- ZnS (space group P6$_{3}$mc), IDB* configuration of the (10$\bar{1}$0) inversion domain boundary, sheared in-plane away from the ideal structure, repeat length 30 Å: HSE06 on r2SCAN geometries (remark: not checked against measurements; a shift away from the gap comes only from the repetition) calculated narrowing of the energy gap E$_{g}$ -0.019 eV, valence-band offset relative to the perfect crystal (positive when the edge is higher) -0.003 eV, conduction band minimum relative to that of the pristine bulk 0.016 eV